Ge dangling bond back-bonded to three Ge atoms near the GeO2/Ge(001) interface, 0.9 Å into the Ge from interface 1, total charge 0, reaction: Ge-Cl + H2O → Ge-OH + HCl by r2SCAN (remark: one path at one site in one model; the products have a lower arrangement; not checked against measurements) → final-state energy relative to the isolated neutral passivated site and gas-phase H2O 0.49 eV
ZnSe, P(Se), charge -1, Td symmetry, atom: the defect's P, with 4 Zn as neighbours by r2SCAN → largest eigenvalue of the on-site force-constant matrix (all other atoms held fixed) 12.8 eV/Å², self-force constant along the middle principal axis with the rest of the lattice frozen 12.8 eV/Å², on-site force constant along the softest direction (all other atoms fixed) 12.8 eV/Å²
interstitial hydrogen near the HfO2/Si(001) heterointerface, 0.2 Å into the Si from interface 1, the upper (001) face of Si against HfO2, bonded to 1 O at charge +1, bonded to 2 Hf at charge -1, Fermi level at the VBM of Si, against H2 molecules by HSE06 (remark: one site in one model; its rebonding leaves an atom further out short of a bond; not checked against measurements) → formation energy of the 0 charge state 1.53 eV
reaction Co(acac)2* → Co(acac)* + acac* on Co/Si-terminated CoSi2(110), acac: acetylacetonate by rev-vdW-DF2 → Co–O distance in the transition state, breaking bond 2.28 Å, modulus of the imaginary harmonic frequency of the transition structure on a rigid slab 63 cm^-1, transition-state net Bader charge of the adsorbate -2.17 e, ZPE correction to Ea,fwd -0.04 eV
perovskite BaTiO3 with 1 Ga for Ti and 1 interstitial H in 8 formula units, lowest arrangement found, stress-free, space group P1 by DD-PBE0 on r2SCAN+rVV10 geometries (remark: not checked against measurements) → calculated Eg 3.72 eV
low-cristobalite SiO2(101) (single-silanol coverage: 4.9 nm⁻²), band of the bend of OH bonded to Si (mixed with the Si-O stretch of OH bonded to Si; motion of the slab's own bonds; the lower in wavenumber of 2 such; one mode per cell) at the reacting site before the step O-SiMe3* + SiCl4 → O-SiCl3* + SiMe3Cl (earlier: SiMe3(NMe2) binds at O-H and loses NMe2 as HNMe2), simulation cell of 1.6 nm² by rev-vdW-DF2 (remark: not checked against measurements) → IR intensity per cell from the dynamic dipole normal to the surface 0.5 km/mol
Nb4N3 in I4/mmm, #139, Cl diffusing interstitially, on the way Cl takes a site of N and pushes that atom out, at the highest saddle for diffusion in three dimensions, Cl next to 4 Nb and 2 N, host Nb/N displaced off the lattice sites by r2SCAN → lower vibrational energy ħω of Cl perpendicular to the migration path (host atoms fixed) 44 meV, energy ħω of the higher of the two Cl modes transverse to the diffusion path (frozen lattice) 72 meV
perfect face-centred cubic Cu, tensile test along the (513) normal at 0 K with fixed in-plane lattice parameters and no shear, slip prevented by using the smallest cell, tension taken as positive by r2SCAN → normal stress under 31.5% tensile strain 22.3 GPa, normal stress under 33% tensile strain 22.2 GPa, normal stress under 36% tensile strain 22.0 GPa, normal stress under 39% tensile strain 21.7 GPa
amorphous In-Ga-Zn oxide (In:Ga:Zn = 2:3:1), O atom (bonded to 2 In, 1 Ga and 1 Zn; 2.91 Å from the defect) at interstitial H (charge -1; as H on metal; nearest metals Ga at 1.9 Å, In at 1.9 Å, Ga at 3.0 Å, Ga at 3.2 Å and Ga at 3.3 Å) by r2SCAN (remark: not checked against measurements; a learned potential made the glass; usually not the lowest form at this charge; without the cell's charged background, about 0.2 eV higher per unit of positive charge; with the core hole its sign may differ) → O 1s XPS binding energy shift (initial-state approximation) referenced to the mean of all O sites in the defect-free film -0.51 eV, initial-state O 1s core-level shift (CLS) from the same atom's binding energy in the pristine structure -0.05 eV
beta-Ga2O3 in C2/m, interstitial C, charge +1, spin 1/2, about C1 symmetry, nucleus: Ga with 3 O at 1.82 to 1.86 Å and 1 C at 1.89 Å, 1.89 Å from the atom with the most spin by DD-PBE0 on HSE06 geometries (remark: this charge is never the stable one; the isotropic part lacks core polarization) → ⁶⁹Ga isotropic hyperfine coupling -107 MHz, Ga-69 dipolar hyperfine constant A_dip (A∥ = A_iso + 2A_dip) 12.2 MHz
(10-10) surface of AlN with one OH group on each outermost aluminum atom and one hydrogen atom on each outermost nitrogen atom, reaction O-H* + TiCl4 → O-TiCl3* + HCl (first ligand exchange), simulation cell of area 0.93 nm² by r2SCAN+rVV10 (remark: not checked against measurements; other bonds change too) → E_rxn (non-interacting reactants to non-interacting products) -0.80 eV, ΔE (separated reactants → adsorbed products, before desorption) -1.18 eV, desorption energy E_des of the gaseous product 0.38 eV
2H-MoSe2 (P63/mmc) with Hf on 4.17% of the Mo sites (6.7×10²⁰ cm⁻³), bulk layered crystal, periodic array of neutral dopants, at the undoped r2SCAN+rVV10 lattice, no spin-orbit coupling by r2SCAN on r2SCAN+rVV10 geometries (remark: not checked against measurements) → VBM energy of the doped crystal relative to the pristine VBM, after alignment at the host cores 0.104 eV, remaining spectral weight at the top of the valence band 87 %, fraction of the valence band edge state on hafnium 2.8 %, dopant-induced CB edge shift (host-core reference) 0.044 eV, unfolded spectral weight of the conduction band minimum 95 %, CBM weight on Hf 0.2 %